DFT results

Compound; Space group; Functional; Result
NiZr2Te4; Cm; r2SCAN+rVV10; "Ni 3d orbital occupancy per atom 9.0; centroid of the occupied Ni 3d PDOS (EF = 0) -1.92 eV; Zr 4d orbital occupancy per atom 3.0; centroid of the occupied Zr 4d PDOS (EF = 0) -2.92 eV; Te 5s orbital occupancy per atom 1.8; centroid of the occupied Te 5s PDOS (EF = 0) -11.75 eV"
CuIrS2; R-3m, rhombohedral; r2SCAN; "Cu 3d orbital occupancy per atom 9.7; Cu 3d-band center vs. VBM (occupied states) -1.96 eV; Ir 5d orbital occupancy per atom 7.6; Ir 5d-band center vs. VBM (occupied states) -2.64 eV; S 3p orbital occupancy per atom 4.5; S 3p-band center vs. VBM (occupied states) -4.36 eV"
CaAg6Ga2; P4/mmm, tetragonal; r2SCAN; "Ag 4d orbital occupancy per atom 9.8; centroid of the occupied Ag 4d PDOS (EF = 0) -4.93 eV; Ga 4s orbital occupancy per atom 1.4; centroid of the occupied Ga 4s PDOS (EF = 0) -6.81 eV; Ga 4p orbital occupancy per atom 2.8; centroid of the occupied Ga 4p PDOS (EF = 0) -2.72 eV"
YPtIn2; Cmcm, orthorhombic; r2SCAN; "Y 4d orbital occupancy per atom 2.0; centroid of the occupied Y 4d PDOS (EF = 0) -2.43 eV; Pt 5d orbital occupancy per atom 9.0; centroid of the occupied Pt 5d PDOS (EF = 0) -3.50 eV; In 5s orbital occupancy per atom 1.1; centroid of the occupied In 5s PDOS (EF = 0) -6.17 eV"
ThP2O6F2; P-3m1, trigonal; r2SCAN+rVV10; "Th 6d orbital occupancy per atom 1.3; Th 6d-band center vs. VBM (occupied states) -3.73 eV; Th 5f orbital occupancy per atom 0.6; Th 5f-band center vs. VBM (occupied states) -2.59 eV; P 3p orbital occupancy per atom 1.0; P 3p-band center vs. VBM (occupied states) -4.96 eV"
Co21In2B6; Fm-3m; r2SCAN; "B 2p orbital occupancy per atom 2.9; centroid of the occupied B 2p PDOS (EF = 0) -4.63 eV"
Sc2HfNi4Ge2Si2; Immm, orthorhombic; r2SCAN; "Ge 4s orbital occupancy per atom 1.3; centroid of the occupied Ge 4s PDOS (EF = 0) -9.20 eV; Ge 4p orbital occupancy per atom 3.2; centroid of the occupied Ge 4p PDOS (EF = 0) -3.22 eV; Si 3p orbital occupancy per atom 3.2; centroid of the occupied Si 3p PDOS (EF = 0) -3.83 eV"
CoPdSn4; R-3m, rhombohedral; r2SCAN; "Sn 5p orbital occupancy per atom 2.6; centroid of the occupied Sn 5p PDOS (EF = 0) -3.73 eV"
VCu4Zn5; P4/mmm; r2SCAN; "V 3d orbital occupancy per atom 4.2; centroid of the occupied V 3d PDOS (EF = 0) -1.49 eV; Cu 3d orbital occupancy per atom 9.8; centroid of the occupied Cu 3d PDOS (EF = 0) -3.36 eV; Zn 3d orbital occupancy per atom 10; centroid of the occupied Zn 3d PDOS (EF = 0) -7.67 eV"
IrTeI; P21/m; r2SCAN+rVV10; "Ir 5d orbital occupancy per atom 8.1; Ir 5d-band center vs. VBM (occupied states) -2.58 eV; Te 5s orbital occupancy per atom 1.8; Te 5s-band center vs. VBM (occupied states) -11.62 eV; Te 5p orbital occupancy per atom 4.0; Te 5p-band center vs. VBM (occupied states) -3.44 eV"
HfZr2NiPd3As4; Pm, monoclinic; r2SCAN; "Hf 5d orbital occupancy per atom 3.0; centroid of the occupied Hf 5d PDOS (EF = 0) -3.25 eV; Zr 4d orbital occupancy per atom 3.1; centroid of the occupied Zr 4d PDOS (EF = 0) -2.99 eV; Ni 3d orbital occupancy per atom 8.9; centroid of the occupied Ni 3d PDOS (EF = 0) -2.13 eV"
C11H14ClNO3S; P-1; r2SCAN+rVV10; "C 2p orbital occupancy per atom 2.9; C 2p-band center vs. VBM (occupied states) -4.17 eV; H 1s orbital occupancy per atom 0.7; H 1s-band center vs. VBM (occupied states) -5.12 eV; O 2p orbital occupancy per atom 4.7; O 2p-band center vs. VBM (occupied states) -3.20 eV"
TiFeAs; P4/nmm; r2SCAN; "Ti 3d orbital occupancy per atom 3.1; centroid of the occupied Ti 3d PDOS (EF = 0) -2.18 eV; Fe 3d orbital occupancy per atom 6.8; centroid of the occupied Fe 3d PDOS (EF = 0) -2.90 eV; As 4s orbital occupancy per atom 1.5; centroid of the occupied As 4s PDOS (EF = 0) -12.64 eV"
LaTiTa3O11; C2, monoclinic; r2SCAN; "La 5d orbital occupancy per atom 1.0; La 5d-band center vs. VBM (occupied states) -2.98 eV; La 4f orbital occupancy per atom 0.2; La 4f-band center vs. VBM (occupied states) -1.87 eV; Ti 3d orbital occupancy per atom 1.9; Ti 3d-band center vs. VBM (occupied states) -3.06 eV"
CrWMoO6; P-31c, trigonal; r2SCAN+U; "O 2p orbital occupancy per atom 4.9; O 2p-band center vs. VBM (occupied states) -4.27 eV"
K2Mn2(P2O7)F2; Pbcn, orthorhombic; r2SCAN+U; "K 3p orbital occupancy per atom 6.0; K 3p-band center vs. VBM (occupied states) -12.64 eV; Mn 3d orbital occupancy per atom 5.2; Mn 3d-band center vs. VBM (occupied states) -2.07 eV; P 3p orbital occupancy per atom 1.1; P 3p-band center vs. VBM (occupied states) -6.49 eV"